Computed values

r2SCAN with a full core hole gives an O atom (neighbours Ga at 1.85 Å (which has 4 O), Zn at 1.94 Å (4 O), In at 2.15 Å (4 O); 2.47 Å from the defect) at an O vacancy (charge +2; the missing O was bonded to 1 In, 1 Ga and 1 Zn; nearest metals In at 2.3 Å, Zn at 2.4 Å, Ga at 2.8 Å, In at 3.1 Å and Ga at 3.4 Å) in amorphous InGaZnO4 of low density (5.24 g/cm³) (1 eV broadening, energy scale calibrated to ZnO's measured peak) (remark: not checked against measurements; a learned potential made the glass) an O K-edge XAS peak cross-section (1st of 3 peaks) of 1.03 Mb, a X-ray absorption cross-section σ at the 2nd of 3 O K-edge peaks of 0.88 Mb and an absolute height of the 3rd of 3 oxygen K-edge absorption peaks of 0.44 Mb.